[ωB97M-V/SMD//B3LYP-D4] the aqueous reaction S(O)2(OH)(OOH) + GeH2(OH)(GeH3) → H2SO4 + GeH2(OH)(OGeH3), undissociated molecules at 1 mol/L in pure water, no explicit solvent (remark: checked against only a few measurements): Gibbs free energy change for the reaction at 25 °C = -392.9 kJ/mol, electronic reaction energy = -396.8 kJ/mol
[HSE06//r2SCAN+rVV10] initially clean β-Si₃N₄(101̄0) with 0.8 N/nm² replaced by Br (3 Br per N), reaction N(surface) + 3/2 Br2(g) → 3 Br(surface) + 1/2 N2(g), surface unit cell of 1.32 nm² (remark: not checked against measurements; a rebuilt layer, which a real surface needn't reach): ΔEr averaged over coverage from 0 to this value = -7.51 eV
[PBEsol (partly with r2SCAN force constants) + T-matrix and Boltzmann transport] monoclinic hafnium oxide, point defect Cuᵢ, charge state +1, free-carrier scattering neglected, defect concentration 1 × 10²⁰ cm⁻³, directionally averaged (remark: the same calculation in r2SCAN missed its lab check on dopants that give free carriers; the defect's scattering is probably a little low; the host's anharmonic force constants fit less well than usual): decrease in the lattice contribution to the thermal conductivity at 300 K = 13 %, thermal resistivity increment ΔW (300 K) = 12 m K/kW
[optB88-vdW//rev-vdW-DF2] reaction SiCl* → Cl* + Si* on Si-terminated TaSi2(10-12) precovered with 11.8 Si per nm², 1.53 nm² surface supercell (remark: not checked against measurements; the surface itself rearranges; the layer rearranges into a higher form than its reference, and a lower one may exist): reaction energy at infinite separation of the adsorbed species = -0.27 eV
[rev-vdW-DF2] reaction Ru(EtCp)(dmpd)* → Ru(dmpd)* + (EtCp)* on Ru(10-15) precovered with 1.2 dmpd per nm², 1.69 nm² cell, dmpd: 2,4-dimethylpentadienyl (remark: this method missed its lab check on clean surfaces' barriers; the barrier may be far too high, as the path may not begin at the reactant's lowest pose): Ea from the adsorbed reactant = 0.55 eV, energy of the activated complex relative to the reactant in the gas phase = -1.62 eV
[r²SCAN] non-crystalline In–Ga–Zn oxide with [In]:[Ga]:[Zn] = 3:1:1, O atom (bonded to 3 In and 1 Zn; to 3 In without the defect; 3.00 Å from the defect) at an O vacancy (charge +2; the missing O was bonded to 3 In and 1 Zn; nearest metals In at 2.5 Å, In at 2.6 Å, Zn at 2.7 Å, In at 2.9 Å and In at 3.4 Å) (remark: such values missed their lab check; a learned potential made the glass): ¹⁷O quadrupolar coupling constant C_Q = -4.79 MHz, electric-field-gradient (EFG) asymmetry η = 0.62
[PBEsol on HSE06 geometries] ordered Hf₀.₅Zr₀.₅O₂ (Pc), La_{Hf}-Sc_{Hf} complex, polar orthorhombic phase, Hf and Zr in alternate (001) planes, charge -1, spin 1/2, about C1 symmetry, nucleus: Zr with 7 O at 2.03 to 2.30 Å, 3.96 Å from the atom with the most spin (remark: this charge is never the stable one; the isotropic part is numerically unsure by about 3 MHz; the isotropic part lacks core polarization): ⁹¹Zr Fermi contact term A_iso = -16.2 MHz
[HSE06 on r2SCAN geometries] Ga₂O₃ in the amorphous state, O atom (bonded to 2 Ga; 2.64 Å from the defect) at an O vacancy with one H 2.6 Å away (charge -1; as H on metal; the missing O was bonded to 4 Ga; the metals nearest to the vacant site are Ga at 1.5 Å, Ga at 1.8 Å, Ga at 2.3 Å, Ga at 2.3 Å and Ga at 3.3 Å) (remark: such values missed their lab check; a learned potential made the glass; metals trap two of the electrons): ¹⁷O quadrupolar coupling constant C_Q = -6.51 MHz